Ag3Ba2LiY2 (I4mm), -1.5% [001] uniaxial strain / SOGGA11 / density of states within about 0.2 eV of the Fermi level: 0.983 states/eV per atom / energy relative to the unstrained cell: 1.221 meV/atom / uniaxial stress, positive in tension: -0.641 GPa
Te2Zr3 (I4/mmm) / rev-vdW-DF2 / density of states within about 0.2 eV of the Fermi level: 0.601 states/eV per atom
CSnV2 (P63/mmc), in the V2CGe lattice / DFT-PBEsol / density of states within about 0.2 eV of the Fermi level: 0.602 states/eV per atom
Ca3NaZn2 (P4mm), in the SrCa3Zn2 lattice / OFR2 / density of states within about 0.2 eV of the Fermi level: 0.721 states/eV per atom
Hf2Pb3Zr (Cmmm) / HISS / density of states within about 0.2 eV of the Fermi level: 0.281 states/eV per atom
AgAl2YZn (I4mm), in the YCuZnAl2 lattice / SCAN / density of states within about 0.2 eV of the Fermi level: 0.345 states/eV per atom
Sc2HfInC (P4/mmm), +1% uniaxial strain along [110] / DFT-PBEsol / density of states within about 0.2 eV of the Fermi level: 0.409 states/eV per atom / energy relative to the unstrained cell: 1.167 meV/atom / uniaxial stress, positive in tension: 2.047 GPa
CoFeSiTi (F-43m), (001) biaxial strain, ε = +1.5% / WC / density of states within about 0.2 eV of the Fermi level: 0.489 states/eV per atom / mean Fermi velocity: 2.179 10⁵ m/s / spin polarisation near the Fermi level: 96.11 % / largest spin moment on one atom: 0.594 μB